DFT results

Pb₂Hf₂Ge₁₁O₃₀ (P3̄1m, No. 162)
functional: r²SCAN+rVV10
B0: 228 GPa

Li₂FeAlO₄ (P2/m, No. 10)
functional: r²SCAN+U
atomic volume: 8.6 Å³ per atom

Mn8VSi15O40 (P-1)
functional: r²SCAN+U
remark: the magnetic order is undecided
largest atom-resolved magnetic moment: 4.21 μB
net magnetization: 0.39 T
E(lowest non-FM order) − E(FM): -1 meV per magnetic atom

CsSc₉In₈Hf₃Se₂₄ (R3̄m, No. 166)
functional: r²SCAN+rVV10
shear modulus μ: 17 GPa
modulus of elasticity: 42 GPa

TlAgCd₂S₄ (Pmn2₁, No. 31)
functional: r²SCAN+rVV10
shear modulus μ: 14 GPa
modulus of elasticity: 38 GPa

(110)-oriented cobalt digermanide surface (I4/mcm, No. 140)
functional: r2SCAN meta-GGA
γ_surf: 0.92 J/m2

ThPa₃NbV₄Si₃O₂₈ (P1, No. 1)
functional: r2SCAN meta-GGA
formation enthalpy: -3.10 eV/atom

YGaTe (P3̄m1, No. 164)
functional: r²SCAN+rVV10
shear modulus μ: 19 GPa
modulus of elasticity: 47 GPa

Nb₃VO₆(SO₄)₄ (P1, No. 1)
functional: r²SCAN+rVV10
atomic volume: 12.7 Å³ per atom

Sr₃Ca₃CuNi₄O₁₅ (R3, No. 146)
functional: r2SCAN meta-GGA
atomic volume: 11.8 Å³ per atom

Y4As2S3 (P-3m1)
functional: r²SCAN+rVV10
net magnetization: 0.00 μB/atom

SrTi₃O₇ (P2₁/m, No. 11)
functional: derived from the study of a defect (r²SCAN, against HSE06's band edges), and from the study of self-trapping (r²SCAN, with the carrier's self-interaction removed)
energy cost of replacing a hole with a proton: -1.68 eV

carbon dioxide (I4̄2d, No. 122)
functional: r²SCAN+rVV10
EST (hole): 0.68 eV
hole polaron level depth (ε_pol − E_VBM): 2.31 eV

Ta₂Nb₂C₃As₂ (P3̄m1, No. 164)
functional: r2SCAN meta-GGA
atomic volume: 13.4 Å³ per atom

MgZrS₂ (P6₃/mmc, No. 194)
functional: r²SCAN, under hydrostatic pressure
bulk modulus under hydrostatic pressure: 108 GPa

CaHfTeO₆ (Pna2₁, No. 33)
functional: TASK
calculated min. direct gap minus Eg (TASK mGGA): 0.10 eV

(001)-oriented Ti₃C₂N surface (Immm, No. 71)
functional: the study of adsorption in HSE06 (starting from r²SCAN's structures)
ΔE_H* (HSE06): -0.13 eV
ΔE_Cl* (HSE06): -0.70 eV
hydrogen adsorption energy minus chlorine adsorption energy with the HSE06 hybrid functional: 0.57 eV

Y₄Hf₅N₁₀ (C2/m, No. 12)
functional: r2SCAN meta-GGA
B0: 195 GPa

LaSc₄O₆ (Cmcm, No. 63)
functional: r2SCAN meta-GGA
atomic volume: 12.1 Å³ per atom

CeBiHf6Si8O32 (I-42m)
functional: r2SCAN meta-GGA
formation enthalpy: -3.23 eV/atom

(111̄)-oriented GdY₁₇Ga₆O₃₆ surface (Cm, No. 8)
functional: r2SCAN meta-GGA
γ_surf: 1.13 J/m2

ZrSn2 (P6222), (0001) surface
functional: r2SCAN meta-GGA
γ_surf: 1.29 J/m2

luzonite-type InGa₃As₄
functional: HSE06+D3
atomic volume: 23.3 Å³ per atom

La₂AcNi₆B₆C₃ (I4/mmm, No. 139)
functional: r2SCAN meta-GGA
net magnetization: 0.00 μB/atom